Na5Er4Si4O16F in I-4
functional: DFT-r2SCAN
rms displacement at 298 K (Na, c): 0.154 Å
rms displacement at 298 K (Na, perpendicular to c): 0.103 Å
rms displacement at 298 K (Er, c): 0.067 Å
rms displacement at 298 K (Er, perpendicular to c): 0.063 Å
rms displacement at 298 K (Si, c): 0.060 Å
rms displacement at 298 K (Si, perpendicular to c): 0.066 Å

monoclinic MoSrF5 in C2/c, monoclinic
functional: r2SCAN+U
rms displacement at 298 K (Sr, a): 0.089 Å
rms displacement at 298 K (Sr, b): 0.097 Å
rms displacement at 298 K (Sr, c): 0.099 Å
rms displacement at 298 K (Mo, a): 0.083 Å
rms displacement at 298 K (Mo, b): 0.088 Å
rms displacement at 298 K (Mo, c): 0.082 Å

monoclinic calcium titanate in P2_1/c, monoclinic
functional: DFT-r2SCAN
rms displacement at 298 K (O, a): 0.083 Å
rms displacement at 298 K (O, b): 0.088 Å
rms displacement at 298 K (O, c): 0.096 Å

monoclinic Sc2MnSe2S2 in Cm, monoclinic
functional: DFT-r2SCAN
rms displacement at 298 K (Se, a): 0.088 Å
rms displacement at 298 K (Se, b): 0.085 Å
rms displacement at 298 K (Se, c): 0.085 Å
rms displacement at 298 K (S, a): 0.090 Å
rms displacement at 298 K (S, b): 0.088 Å
rms displacement at 298 K (S, c): 0.085 Å

rhombohedral IrScBa3O6 in R-3c, rhombohedral
functional: DFT-r2SCAN
rms displacement at 298 K (Ba, c): 0.080 Å
rms displacement at 298 K (Ba, perpendicular to c): 0.076 Å
rms displacement at 298 K (Sc, c): 0.067 Å
rms displacement at 298 K (Sc, perpendicular to c): 0.065 Å
rms displacement at 298 K (Ir, c): 0.054 Å
rms displacement at 298 K (Ir, perpendicular to c): 0.059 Å

trigonal CaBa2Se3 in P-3m1, trigonal
functional: r2SCAN+rVV10
rms displacement at 298 K (Ba, c): 0.101 Å
rms displacement at 298 K (Ba, perpendicular to c): 0.097 Å
rms displacement at 298 K (Ca, c): 0.100 Å
rms displacement at 298 K (Ca, perpendicular to c): 0.107 Å
rms displacement at 298 K (Se, c): 0.100 Å
rms displacement at 298 K (Se, perpendicular to c): 0.100 Å

rhombohedral Ga4CdP4S in R3m, rhombohedral
functional: DFT-r2SCAN
rms displacement at 298 K (S, c): 0.085 Å
rms displacement at 298 K (S, perpendicular to c): 0.108 Å

orthorhombic sodium metasilicate in Cmc2_1, orthorhombic
functional: DFT-r2SCAN
rms displacement at 298 K (O, a): 0.102 Å
rms displacement at 298 K (O, b): 0.100 Å
rms displacement at 298 K (O, c): 0.093 Å

trigonal CrGdTeO6 in P-31c, trigonal
functional: r2SCAN+U
rms displacement at 298 K (Gd, c): 0.061 Å
rms displacement at 298 K (Gd, perpendicular to c): 0.073 Å
rms displacement at 298 K (Cr, c): 0.069 Å
rms displacement at 298 K (Cr, perpendicular to c): 0.055 Å
rms displacement at 298 K (Te, c): 0.061 Å
rms displacement at 298 K (Te, perpendicular to c): 0.052 Å

orthorhombic HfCa2O4 in Pbam, orthorhombic
functional: DFT-r2SCAN
rms displacement at 298 K (O, a): 0.073 Å
rms displacement at 298 K (O, b): 0.079 Å
rms displacement at 298 K (O, c): 0.071 Å

clinopyroxene MgCaGe2O6
functional: DFT-r2SCAN
rms displacement at 298 K (Ge, a): 0.067 Å
rms displacement at 298 K (Ge, b): 0.072 Å
rms displacement at 298 K (Ge, c): 0.065 Å
rms displacement at 298 K (O, a): 0.088 Å
rms displacement at 298 K (O, b): 0.087 Å
rms displacement at 298 K (O, c): 0.082 Å

orthorhombic CuSm2CsSe4 in Cmcm, orthorhombic
functional: r2SCAN+rVV10
rms displacement at 298 K (Cu, a): 0.132 Å
rms displacement at 298 K (Cu, b): 0.122 Å
rms displacement at 298 K (Cu, c): 0.116 Å
rms displacement at 298 K (Se, a): 0.091 Å
rms displacement at 298 K (Se, b): 0.100 Å
rms displacement at 298 K (Se, c): 0.102 Å

MgZn3O4 in Cm
functional: DFT-r2SCAN
rms displacement at 298 K (O, a): 0.085 Å
rms displacement at 298 K (O, b): 0.082 Å
rms displacement at 298 K (O, c): 0.082 Å

rhombohedral rubidium chlorate in R3m, rhombohedral
functional: DFT-r2SCAN
rms displacement at 298 K (Rb, c): 0.176 Å
rms displacement at 298 K (Rb, perpendicular to c): 0.147 Å
rms displacement at 298 K (Cl, c): 0.128 Å
rms displacement at 298 K (Cl, perpendicular to c): 0.132 Å
rms displacement at 298 K (O, c): 0.187 Å
rms displacement at 298 K (O, perpendicular to c): 0.163 Å

monoclinic MnYTeO6 in C2/c, monoclinic
functional: r2SCAN+U
rms displacement at 298 K (Y, a): 0.074 Å
rms displacement at 298 K (Y, b): 0.072 Å
rms displacement at 298 K (Y, c): 0.063 Å
rms displacement at 298 K (Mn, a): 0.062 Å
rms displacement at 298 K (Mn, b): 0.057 Å
rms displacement at 298 K (Mn, c): 0.077 Å

hexagonal yttrium hexacyanocobaltate in P6_3/mmc, hexagonal
functional: DFT-r2SCAN
rms displacement at 298 K (N, c): 0.145 Å
rms displacement at 298 K (N, perpendicular to c): 0.176 Å